reaction Ti(C2H5)CpCl2* + H* → TiCpCl2* + C2H6* on Al-terminated Al3Ti(110) / rev-vdW-DF2 (remark: the barrier may be far too high, as the path may not begin at the reactant's lowest pose; the path may not begin at the reactant's pose) / Ti-C bond length in the transition state (breaking bond): 2.37 Å / transition-state C–H distance for the bond being formed: 1.58 Å / transition-state imaginary-mode wavenumber with immobile slab atoms, sign dropped: 890 cm^-1 / total net Bader charge of the adsorbed species in the TS geometry: -1.19 e / ΔZPE‡ (forward): 0.07 eV
AlMe3 adsorbed on Si(110), with one H on each top Si atom, coverage 0.80 per nm², intact / r2SCAN+rVV10 (remark: not checked against measurements; counts from the monomer, though the vapour can be largely dimers) / binding energy to the surface (negative if bound): -0.45 eV